CuPdAu2Ni2Sn4 (P3m1), 1 + 1 superlattice by LAK (remark: doubtful: it includes the strain energy of another functional's geometry) -> ΔHf 0.0 eV/atom
CaLaCu2Si4 (Amm2) by PBEsol -> ΔHf -0.6 eV/atom
Zr2Ti2Ag (Cmme), 2 + 2 superlattice by HSE06 -> ΔHf 0.0 eV/atom
Mn2FeCo (Amm2), 1 + 1 superlattice by vdW-DF2 (remark: doubtful: it includes the strain energy of another functional's geometry) -> ΔHf 0.1 eV/atom
BaEuZn4Si3Ge (Amm2), 1 + 1 superlattice by r²SCAN -> ΔHf -0.4 eV/atom
Cs2MnCdBr6 (P-3m1), 1 + 1 superlattice by r²SCAN -> ΔHf -1.7 eV/atom
LaAlY2Ag4 (P4/nmm), 2 + 2 superlattice by mBEEF (remark: doubtful: it includes the strain energy of another functional's geometry) -> ΔHf -0.4 eV/atom
GdYIn2Al4 (P4/mmm), 2 + 2 superlattice by HSE06 -> ΔHf -0.4 eV/atom
YPtNiIn (P6_3mc) by TPSS (remark: doubtful: it includes the strain energy of another functional's geometry) -> ΔHf -0.7 eV/atom
In2SeS (P4/mmm), 3 + 3 superlattice by r²SCAN -> ΔHf -0.5 eV/atom
Nb3V3Ru2 (C2/m), 2 + 2 superlattice by PET-OMAD-S (machine-learned potential) -> ΔHf -0.2 eV/atom
SrLaNO (R3m) by RPA@r2SCAN -> ΔHf -2.2 eV/atom
Y2AuMg (Fm-3m) by PBEsol -> ΔHf -0.4 eV/atom
Sr2SiGeO6 (P4/mmm), 1 + 1 superlattice by BEEF-vdW -> ΔHf -2.5 eV/atom
HfTiCr4 (F-43m), 1 + 1 superlattice by r2SCAN+rVV10 -> ΔHf 0.1 eV/atom
ZrTiGaC (Pm), 2 + 2 superlattice by SevenNet-0 (machine-learned potential) -> ΔHf -0.8 eV/atom
Cu2AlB2 (Cmmm) by PET-OMat-S (machine-learned potential) -> ΔHf 0.2 eV/atom
TiTcPdAl (F-43m) by RPA@r2SCAN -> ΔHf -0.7 eV/atom
Mg2Rh2Ga3 (C2/m) by PBEsol -> ΔHf -0.5 eV/atom
HfZrTi2Se2Te6 (Pm), 1 + 1 superlattice by r2SCAN+D3(BJ) -> ΔHf -1.0 eV/atom
AgAuIn4 (P-6m2), 1 + 1 superlattice by r²SCAN -> ΔHf -0.1 eV/atom
HfCu (P4/nmm) by PBEsol -> ΔHf -0.2 eV/atom
MgZr2 (R-3m) by r²SCAN -> ΔHf 0.0 eV/atom
Zr2Ta2SeSTe6 (P3m1), 2 + 2 superlattice by rev-vdW-DF2 -> ΔHf -0.8 eV/atom
Mg2RuCu (P4/mmm) by rev-vdW-DF2 (remark: doubtful: it includes the strain energy of another functional's geometry) -> ΔHf 0.0 eV/atom
Ag2BiSb (Pma2), 2 + 2 superlattice by r²SCAN -> ΔHf 0.1 eV/atom
HfZrC2 (P6_3/mmc) by r²SCAN -> ΔHf -1.0 eV/atom
Hf4Os2Al3In3 (P-6m2), 1 + 1 superlattice by PBEsol -> ΔHf -0.3 eV/atom
TiMoS2TeSe (P3m1), 2 + 2 superlattice by r2SCAN+rVV10 -> ΔHf -1.0 eV/atom
ScTlCu2O4 (P-3m1), 1 + 1 superlattice by MACE-MPA-0 (machine-learned potential) -> ΔHf -1.6 eV/atom
HfTaO4 (P2/m) by rev-vdW-DF2 -> ΔHf -2.9 eV/atom
Zn2Cd2SSeTe2 (C2), 1 + 1 superlattice by TM (remark: doubtful: it includes the strain energy of another functional's geometry) -> ΔHf -0.5 eV/atom